formula, space group, case, theory, remark, enthalpy of formation [eV atom⁻¹], expt.
molybdenum diarsenide, C2/m, starting from the C2 structure, optB88-vdW, doubtful: it includes the strain energy of another functional's geometry, -0.19, -
Na₂H₂AsCl, Pm, -, PET-OMat-S (machine-learned potential), -, -0.63, -
Mg4Sb2O9, P-3c1, -, r2SCAN, doubtful: it includes the strain energy of another functional's geometry, -2.36, -
Sc₅Al₃N₈, P6̄m2, -, MACE-MPA-0 (machine-learned potential), -, -1.56, -
InPO4, P3121, -, PBE, doubtful: it includes the strain energy of another functional's geometry, -1.95, -
Cd₂PI, P3m1, -, PBE, -, -0.30, -
rock-salt magnesium sulphide, -, -, SCAN, -, -1.70, formation enthalpy = -347 kJ/mol (298 K)
NbSSe, P6̄m2, "P6̄m2 ordering, 5% unlike pairs", LDA, doubtful: it includes the strain energy of another functional's geometry, -1.07, -